* Na3H3Se2S [P3m1, No. 156]: r²SCAN volume 18.5 Å³/atom
* LiHg5 [P-62m]: r²SCAN net moment 0.00 μB/atom
* WO3 [P31m]: r²SCAN electronic permittivity 4.74, lowest optical vibration 77 cm⁻¹, largest principal refractive index 2.23, largest principal Born charge of W 11.20 e; vs experimental value: WO3 (P21/c): electronic permittivity 5 (300 K)
* Ca3Au3PbAs2 [P-62m, No. 189]: r²SCAN net moment 0.00 μB/atom
* Te2SeO7 [Pmn21, No. 31]: r2SCAN+D4 net moment 0.00 μB/atom
* FeCo2P6 [Pnnm, No. 58]: r²SCAN electronic permittivity 21.18, lowest optical vibration 149 cm⁻¹, highest vibration at Γ, with the longitudinal shift 505 cm⁻¹, largest principal refractive index 4.77, mean Born charge of Co -4.75 e
* ScRhO3 [R-3]: HSE theoretical least direct gap 3.66 eV
* LiCoO2 [R3m]: r2SCAN+U static permittivity 13.7